Formula; Case; Functional; Remark; Stable defect charge at EF − EV = 0, with EV that of a-HfO2 [e]; Stable charge q with the Fermi energy at the amorphous HfO2 conduction-band edge [e]
O vacancy with added H near the amorphous HfO2/amorphous SiO2 interface; 0.8 Å into the amorphous SiO2 from interface 1; HISS; "one site in one model; shallow levels aren't counted; the passivant doesn't stay bonded at the defect; includes a wider rearrangement of the stack"; 3; -1